Simulation summary

vacuum-separated HfO2 (100) slab containing 5 cation planes and constructed from the tetragonal structure (space group P42/nmc), indices based on a 3.6 × 3.6 × 5.2 Å unit cell, bare surfaces by LDA on r²SCAN+rVV10 geometries (remark: not checked against measurements) => E_surf (mean of both faces) 1.8 J m⁻², total energy relative to the bulk m-phase (P21/c) 958.6 meV per cation, E(parent bulk) − E(monoclinic P21/c bulk) 114.6 meV per cation, abs. face-to-face vacuum-level offset 0.00 eV